Simulation summary

## fluorinated monoclinic ZrO2(-111) surface at a F coverage of 18.0 nm⁻², reaction Zr(C2H5)2* + F* + Zn(C2H5)2(g) → Zr(C2H5)3* + ZnF(C2H5)(g) at a top Zr atom (originally bonded to 6 F; already out on the surface, 6.4 Å from its lattice site), in a rebuilt form of the surface, 1.33 nm² cell
RPBE//r²SCAN+rVV10 results
remark: not checked against measurements; the last uptake includes an O atom's return to its site; the surface has many rebuilt forms, and lower ones may exist; the surface is metastable, as it has a lower form
reaction energy of the ligand's uptake: 0.79 eV